[DFT-r2SCAN] c-indium sesquioxide, O-site N (NO), charge state -1: In Bader charge (mean of 3 atoms, 2.1 Å from defect centre) = 1.85 e, In Bader charge (one atom, 2.2 Å from the defect center) = 1.86 e, O Bader charge (mean of 4 atoms, 2.9 Å from defect centre) = -1.29 e, O Bader charge (one atom, 3.0 Å from the defect center) = -1.29 e, O Bader charge (mean of 2 atoms, 3.3 Å from defect centre) = -1.29 e, O Bader charge (mean of 2 atoms, 3.4 Å from defect centre) = -1.29 e